* niningerite (MgS), (110) face, 5.5 Å film: HSE06@PBE calculated min. direct gap 1.774 eV
* chalcopyrite ZnSnP<sub>2</sub>, (110) face, 8.0 Å film: rev-vdW-DF2 conduction band minimum below the vacuum level 4.67 eV; vs experiment: ZnSnP2 (chalcopyrite, I-42d): electron affinity = 4.25 eV
* Ge<sub>3</sub>Si<sub>3</sub>N<sub>8</sub> (space group Pm), V<sub>Ge</sub><sup>0</sup> (site 2 of 3), 28-atom cell: LDA (remark: doubtful: the moment doesn't fit the electron count, so bands are partly filled on this k-mesh) calculated widest gap in the density of states around E<sub>F</sub> 2.542 eV, calculated E<sub>gap</sub> (HOMO-LUMO) 0.000 eV
* intermetallic FeCo<sub>3</sub> (space group Pm-3m): vdW-DF-cx electronic density of states near the Fermi level (within about 0.2 eV) 1.110 states/eV per atom, Fermi-surface average of v<sub>F</sub> 2.929 10⁵ m/s, spin polarization near the Fermi level -62.42 %, largest local magnetic moment (spin contribution) 2.524 μB
* intermetallic Nb<sub>2</sub>Mo<sub>3</sub>W (space group P3m1): PBE ρ 11.04 g/cc, mean distance to the closest neighbouring atom 2.767 angstrom, a 4.525 angstrom, c 5.577 angstrom, average bond length from Mo to its 8 closest atoms 2.775 angstrom, average bond length from W to its 8 closest atoms 2.776 angstrom
* niobium sulfide Nb<sub>2</sub>S<sub>5</sub> (space group C2), (100) face, 11.7 Å film: PBE ionization potential 6.30 eV
* bismuth telluride Bi<sub>2</sub>Te<sub>3</sub> (space group R-3m), two-dimensional crystal, 2 layers: optB86b-vdW ionization potential 5.12 eV; vs experiment: Bi2Te3 (R-3m): ionisation energy = 5.3 eV (photoemission threshold)
* tetragonal LaC2 (space group I4/mmm), B substituting for C, 1 in 16: PBEsol electronic density of states near the Fermi level (within about 0.4 eV) 0.310 states/eV per atom
* Pb<sub>2</sub>P<sub>2</sub>S<sub>7</sub> (space group C2), (001) face, 14.6 Å film: HSE06@PBE ionization potential 6.37 eV
* cadmium zinc mercury telluride Cd<sub>4</sub>ZnHgTe<sub>6</sub> (space group Pm): PET-OMAD-S (machine-learned potential) mean atomic volume 33.2 Å3/atom
* intermetallic MoAg (space group P2<sub>1</sub>/m), (010) face, 6.1 Å film: PET-OMat-S (machine-learned potential) surface energy γ 1.83 J/m2
* Li2TaNbO6 (space group R3), neutral Nb vacancy, 40-atom cell: PBE avg. 1NN radial relaxation around the defect (+ outward, − inward) 0.282 angstrom, maximum host-atom displacement 0.798 angstrom
* SrCaC2O6 (space group Pmc21), neutral O vacancy (site 1 of 4), 40-atom cell: RPBE calculated widest gap in the density of states around E<sub>F</sub> 3.204 eV, calculated E<sub>gap</sub> (HOMO-LUMO) 3.204 eV
* La<sub>4</sub>N<sub>3</sub>H<sub>2</sub>F (space group P2/m): PBEsol mean atomic volume 16.7 Å3/atom
* indium aluminum nitride InAlN<sub>2</sub> (space group P3m1), (11-20) face, 10.0 Å film: PBE0@PBE calculated min. direct gap 2.625 eV; vs experiment: Al0.5In0.5N (alloy, wurtzite, P63mc): optical gap = 2.56 eV (film, sputtered on sapphire, degenerate n-type 10^20-10^21 cm-3, Burstein-Moss shifted)
* Cs<sub>3</sub>P<sub>2</sub>Br<sub>7</sub>Cl<sub>2</sub> (space group Cm): SevenNet-0 (machine-learned potential) mean atomic volume 37.4 Å3/atom